| crystal | space group | theory | result |
|---|---|---|---|
| C10H10CdI2N10 | P-1 | r²SCAN+rVV10 | 4d orbital population per Cd atom (occupied states) 10; occupied Cd 4d band centre relative to the VBM -7.31 eV; 2p orbital population per C atom (occupied states) 2.4; occupied C 2p band centre relative to the VBM -5.71 eV; 2p orbital population per N atom (occupied states) 3.5; occupied N 2p band centre relative to the VBM -5.01 eV |
| tetragonal TaV5Ir2 | P-4m2, tetragonal | r²SCAN | Fermi-level density of states g(E_F) in the presence of SOC 0.47 per eV per atom; cohesion energy calculated with SO coupling 5.97 eV per atom |
| monoclinic Cs3Ho2TmTe6 | C2/m, monoclinic | r²SCAN+rVV10 | conduction-band effective mass along b 0.39 m₀; electron m* (∥ a) 0.39 m₀; m_e* (⊥ ab) 0.58 m₀ |
| trigonal La9Sn3C2 | P-3m1, trigonal | r²SCAN | plasma energy 2.79 eV; root mean square (RMS) electron velocity on the Fermi surface 3.43 ×10⁵ m/s; resistivity–mean free path product (ρλ) 23.0 ×10⁻¹⁶ Ω m²; lowest plasma frequency ω_p 2.78 eV; highest plasma frequency ω_p in any direction 2.82 eV; electrical resistivity times electron mean free path (ρ·λ) for transport along the best axis 22.3 ×10⁻¹⁶ Ω m² |